First-principles data

## clean (110) surface of molybdenum, bis(tert-butylimido)bis(dimethylamido)molybdenum adsorbed on a full inhibitor layer of butanal (bound by butanal → C4H7O* + ½ H2; 5.9 per nm²), less one molecule per cell,, 10 Pa gas pressure, 1.54 nm² cell
transition-state theory on rev-vdW-DF2//r2SCAN+rVV10 results
remark: not checked against measurements; with estimated vibrations
log10 of the equilibrium fractional coverage by the intact molecule, ignoring reactions (250 °C): -10.6

## amorphous Si3N4 surface with 4.3 NH2 nm⁻² and 4.3 NH nm⁻², TiCl4 adsorbed on a full inhibitor layer of acetic acid (bound by AcOH + NH2* → C2H3O2* + NH3; 4.3 per nm²), less one molecule per cell,, 10 Pa gas pressure, 1.16 nm² cell
transition-state theory on HSE06-D3(BJ)//r2SCAN+rVV10 results
remark: not checked against measurements; one patch of a glass that a learned potential made; the slab has a lower form; with estimated vibrations
log10 of the equilibrium fractional coverage by the intact molecule, ignoring reactions (250 °C): 0.0

## amorphous SiO2 surface with an OH density of 4.1 nm⁻², MoO2Cl2 adsorbed on a full inhibitor layer of HCOOH (bound by HCOOH + OH* → CHO2* + H2O; 4.1 per nm²), less one molecule per cell,, 10 Pa gas pressure, 1.45 nm² cell
transition-state theory on optB88-vdW//r2SCAN+rVV10 results
remark: not checked against measurements; one patch of a glass that a learned potential made; the slab has a lower form; with estimated vibrations
log10 of the equilibrium fractional coverage by the intact molecule, ignoring reactions (400 °C): -5.9

## amorphous Al2O3 surface with an OH density of 7.2 nm⁻², MoO2Cl2 adsorbed on a full inhibitor layer of trichloro(propyl)silane (bound by Si(nPr)Cl3 + H* → SiC3H7Cl2* + HCl; 2.7 per nm²), 10 Pa gas pressure, 1.11 nm² cell
transition-state theory on HSE06-D3(BJ)//r2SCAN+rVV10 results
remark: not checked against measurements; one patch of a glass that a learned potential made; the slab has a lower form; with estimated vibrations
log10 of the equilibrium fractional coverage by the intact molecule, ignoring reactions (400 °C): -6.7

## bare W(110), tetrakis(ethylmethylamido)hafnium adsorbed on a full inhibitor layer of acetic acid (bound by AcOH → C2H3O2* + ½ H2; 7.4 per nm²), less one molecule per cell,, 1.48 nm² cell, gas at 10 Pa
transition-state theory on rev-vdW-DF2//r2SCAN+rVV10 results
remark: not checked against measurements; with estimated vibrations
log10 of the equilibrium fractional coverage by the intact molecule, ignoring reactions (250 °C): -12.8

## clean (0001) surface of ruthenium, H2O adsorbed on a full inhibitor layer of butanal (bound by butanal → C4H7O* + ½ H2; 3.8 per nm²), 10 Pa gas pressure, 1.57 nm² cell
transition-state theory on optB88-vdW//r2SCAN+rVV10 results
remark: r2SCAN+rVV10 missed its lab check on layers' densities and losses; includes a rearrangement of the surface
log10 of the equilibrium fractional coverage by the intact molecule, ignoring reactions (250 °C): -9.7

## amorphous HfO2 with a surface F density of 6.7 nm⁻², (dimethylamino)trimethylsilane adsorbed, 10 Pa gas pressure, 1.19 nm² cell
transition-state theory on HSE06-D3(BJ)//r2SCAN+rVV10 results
remark: not checked against measurements; one patch of a glass that a learned potential made; the slab has a lower form
log10 of the equilibrium fractional coverage by the intact molecule, ignoring reactions (250 °C): -0.5

## clean (111) surface of platinum, tetrakis(dimethylamido)hafnium adsorbed on a full inhibitor layer of 3-hexyne (bound by hexyne → C6H9* + ½ H2; 3.0 per nm²), less one molecule per cell,, 10 Pa gas pressure, 1.67 nm² cell
transition-state theory on optB88-vdW//r2SCAN+rVV10 results
remark: not checked against measurements; with estimated vibrations
log10 of the equilibrium fractional coverage by the intact molecule, ignoring reactions (250 °C): -4.2

## bare Cu(111), AlCl3 adsorbed on a full inhibitor layer of butanethiol (bound by BuSH → C4H9S* + ½ H2; 6.1 per nm²), 1.48 nm² cell, gas at 10 Pa
transition-state theory on r2SCAN+rVV10 results
remark: not checked against measurements; with estimated vibrations
log10 of the equilibrium fractional coverage by the intact molecule, ignoring reactions (250 °C): -8.9

## clean (100) surface of TiN, tetrakis(dimethylamido)hafnium adsorbed on a full inhibitor layer of acetylacetone (enol) (bound by Hacac → C5H7O2* + ½ H2; 3.4 per nm²), less one molecule per cell,, 10 Pa gas pressure, 1.78 nm² cell
transition-state theory on r2SCAN+rVV10 results
remark: not checked against measurements; with estimated vibrations
log10 of the equilibrium fractional coverage by the intact molecule, ignoring reactions (250 °C): -8.4

## hydroxylated monoclinic ZrO2 (-111) surface with a bridging OH density of 4.5 nm⁻², MoO2Cl2 adsorbed on a full inhibitor layer of butanethiol (bound by BuSH + OH* → C4H9S* + H2O; 3.0 per nm²), less one molecule per cell,, 10 Pa gas pressure, 1.33 nm² cell
transition-state theory on r2SCAN+rVV10 results
remark: not checked against measurements; with estimated vibrations
log10 of the equilibrium fractional coverage by the intact molecule, ignoring reactions (400 °C): 0.0

## AlN(0001), with NH2 on three in four of the top Al atoms and NH3 on the rest, carrying the product of N-H* + Mo(NtBu)2(NMe2)2 → N-Mo(NtBu)2(NMe2)* + HNMe2, H2 adsorbed, 10 Pa gas pressure, 1.00 nm² cell
transition-state theory on rev-vdW-DF2//r2SCAN+rVV10 results
remark: not checked against measurements; the polar slab has an unscreened field; the precursor's own reaction is doubtful
log10 of the equilibrium fractional coverage by the intact molecule, ignoring reactions (250 °C): -6.5

## fully H-covered 4H-SiC(0001) with one adatom on each top Si site, MoO2Cl2 adsorbed, 10 Pa gas pressure, 0.98 nm² cell
transition-state theory on r2SCAN+rVV10 results
remark: not checked against measurements; on the hexagonally stacked one of this polytype's two terraces
log10 of the equilibrium fractional coverage by the intact molecule, ignoring reactions (250 °C): -10.3

## amorphous TiO2 with 4.1 OH per nm², MoO2Cl2 adsorbed on a full inhibitor layer of (dimethylamino)trimethylsilane (bound by SiMe3(NMe2) + H* → SiC3H9* + C2H7N; 3.4 per nm²), 1.46 nm² cell, gas at 10 Pa
transition-state theory on HSE06-D3(BJ)//r2SCAN+rVV10 results
remark: not checked against measurements; one patch of a glass that a learned potential made; with estimated vibrations
log10 of the equilibrium fractional coverage by the intact molecule, ignoring reactions (400 °C): -8.7